Computed values

We ran r2SCAN on Sb2SiO5 (Cmc21) and found that its hole mass in the heaviest direction is 10.14 mₑ, its holes' distance to the next band at their edge is 0.30 eV, its electrons' least distance to the next band, among the states near their edge is 0.28 eV and its holes' least distance to the next band, among the states near their edge is 0.13 eV. We ran r2SCAN on Li3MnCuAs2 (Pmm2) and found that its hole mass in the heaviest direction is 3.39 mₑ, its holes' distance to the next band at their edge is 0.16 eV, its electrons' least distance to the next band, among the states near their edge is 0.06 eV, its holes' least distance to the next band, among the states near their edge is 0.09 eV, its distance from the electrons' edge to the other spin's is 0.00 eV and its distance from the holes' edge to the other spin's is 0.00 eV. When InSeBr (Pmn21) is calculated with r2SCAN+rVV10, the hole mass in the heaviest direction is 2.52 mₑ, the holes' distance to the next band at their edge is 0.07 eV, the electrons' least distance to the next band, among the states near their edge is 0.62 eV, the holes' least distance to the next band, among the states near their edge is 0.00 eV and the mean electron mass within the layers is 0.27 mₑ. We ran r2SCAN on Li4Pb2Si3O12 (R-3c) and found that its hole mass in the heaviest direction is 7.19 mₑ, its holes' distance to the next band at their edge is 0.12 eV, its electrons' least distance to the next band, among the states near their edge is 0.44 eV, its holes' least distance to the next band, among the states near their edge is 0.07 eV, its distance from the electrons' edge to the other spin's is 0.00 eV and its distance from the holes' edge to the other spin's is 0.00 eV. We ran r2SCAN+rVV10 on Ag2PtBr6 (P-31m) and found that its hole mass in the heaviest direction is 1.04 mₑ, its holes' distance to the next band at their edge is 0.32 eV, its electrons' least distance to the next band, among the states near their edge is 0.00 eV, its holes' least distance to the next band, among the states near their edge is 0.22 eV, its greatest mass of either carrier in any direction is 1.41 mₑ and its greater of the two carriers' density-of-states masses is 3.38 mₑ. We ran r2SCAN on SrSnN2 (R-3m) and found that its hole mass in the heaviest direction is 1.44 mₑ, its holes' distance to the next band at their edge is 0.63 eV, its least vertical distance from the electrons' band to the next, near its edge is 2.42 eV and its holes' least distance to the next band, among the states near their edge is 0.21 eV. When SrBi2Sb2O9 (I4/mmm) is calculated with r2SCAN, the hole mass in the heaviest direction is 5.12 mₑ, the holes' distance to the next band at their edge is 0.22 eV, the electrons' least distance to the next band, among the states near their edge is 1.40 eV and the holes' least distance to the next band, among the states near their edge is 0.13 eV. When K2O2 (Cmce) is calculated with r2SCAN, the hole mass in the heaviest direction is 12.23 mₑ, the holes' distance to the next band at their edge is 0.03 eV, the electrons' least distance to the next band, among the states near their edge is 1.00 eV and the holes' least distance to the next band, among the states near their edge is 0.00 eV. When MgZnC (F-43m) is calculated with r2SCAN, the hole mass in the heaviest direction is 0.56 mₑ and the holes' distance to the next band at their edge is 0.00 eV. When Ca2AsI (R-3m) is calculated with r2SCAN, the hole mass in the heaviest direction is 2.49 mₑ, the holes' distance to the next band at their edge is 0.00 eV, the electrons' least distance to the next band, among the states near their edge is 1.32 eV and the holes' least distance to the next band, among the states near their edge is 0.00 eV. When AgTaO3 (R-3c) is calculated with r2SCAN, the hole mass in the heaviest direction is 3.82 mₑ, the holes' distance to the next band at their edge is 0.18 eV, the electrons' least distance to the next band, among the states near their edge is 1.11 eV, the holes' least distance to the next band, among the states near their edge is 0.00 eV, the distance from the electrons' edge to the other spin's is 0.00 eV and the distance from the holes' edge to the other spin's is 0.00 eV. When Zn3Te2I2 (Pmc21) is calculated with r2SCAN+D4 (remark: or more), the hole mass in the heaviest direction is 50 mₑ.